Simulation summary

Task: estimate the DFT-LDA result for monoclinic HfCo3Si4 [#6].
Answer: ⟨d_NN⟩ (Co site, 7-fold coordination) 2.385 Å

Task: estimate the GGA-PBE result for monoclinic Co2InSb [#4].
Answer: ⟨d_NN⟩ (Co site, 7-fold coordination) 2.650 Å